DFT results

Q: What does PBEsol give for CrPt2V in P4/mmm, No. 123 (remark: doubtful: the run may have ended in a false, metastable or unconverged electronic or spin state)?
A: The formation energy is -0.4 eV/atom.

Task: estimate the SG4 result for B7N2P5 in I-4m2, No. 119.
Answer: formation energy -0.3 eV/atom

Task: estimate the PBEsol result for O6SbScZn2 in R3, No. 146.
Answer: formation energy -2.1 eV/atom

Q: What does RPA@r2SCAN give for Cu2O4SiZn in C2/m, No. 12?
A: The formation energy is -1.7 eV/atom.

Task: estimate the HSE06 result for Pd2Sc in Fd-3m, No. 227.
Answer: formation energy -0.8 eV/atom

Q: What does HSE06 give for AuBa2Pt3Sn4 in P-4m2, No. 115?
A: The formation energy is -0.8 eV/atom.

Task: estimate the r2SCAN+D4 result for CsRb3P2Cl10 in Pmm2.
Answer: formation energy -1.5 eV/atom

Task: estimate the HSE06 result for BaGa6Pd in P4/mmm, No. 123 (remark: doubtful: it includes the strain energy of another functional's geometry).
Answer: formation energy -0.5 eV/atom

Task: estimate the PBEsol result for As2W in Cmc21, No. 36.
Answer: formation energy -0.1 eV/atom

Q: What does SevenNet-0 (machine-learned potential) give for La2AgAs2O in C2/m (remark: doubtful: it relaxed to a cell whose proportions differ from the given one's by over 8%)?
A: The formation energy is -1.7 eV/atom.

Q: What does RPA@r2SCAN give for Co2WSi3 in P-4m2?
A: The formation energy is -0.2 eV/atom.

Task: estimate the PET-MAD-S 1.6 (machine-learned potential) result for GaIn7P5Sb3 in R3m, No. 160.
Answer: formation energy -0.3 eV/atom